Computed values

Calculations on oxygen interstitial (O_i) in a-In-Ga-Zn-O with In:Ga:Zn = 4:1:1 (at a site where it rests at charge 0 as a peroxide ion, with O bonded to In at 2.32 Å, In at 2.35 Å, Zn at 2.49 Å, and O bonded to In at 2.24 Å, In at 2.27 Å, In at 2.62 Å) with hybrid DFT (HSE06) (remark: a learned potential made the glass; not checked against measurements, and a related check on crystals missed; one site in one model; includes a lasting rearrangement of the glass) yield a transition level above valence band (0/-2) of 1.71 eV.
With r²SCAN+rVV10 + SOC, we obtain for Cl on S's site in free-standing monolayer WS2 (2H) under 2% biaxial tension (remark: depends on the cell's size; a carrier spreads over the cell; such values missed their lab check) a transition level above valence band (+1/0) of 0.96 eV, a transition level below conduction band (+1/0) of 0.47 eV and a transition level relative to the vacuum level (+1/0) of -4.83 eV.